Computed values

At the r2SCAN level, zirconium monosilicide (No. 62) shows a formation energy of -1.0 eV per atom. In the lab, ZrSi (phase not stated) shows a formation enthalpy of -35.4 kcal/mol, or -0.768 eV/atom (298 K).
According to r2SCAN, K2AgAuO4 (Amm2) has a nearest neighbours (Ag–O) of 2.00 Å, a nearest neighbours (Au–O) of 2.01 Å and a nearest neighbours (K–O) of 2.66 Å.
According to r2SCAN, Ba8InGa2 (C2/m) has a mean Bader charge (Ba) of 0.84 e, a mean Bader charge (In) of -2.34 e and a mean Bader charge (Ga) of -2.21 e.
According to GW (G0W0@r²SCAN), potassium tetrafluorobromate (No. 140) has a calculated band gap of 7.7 eV.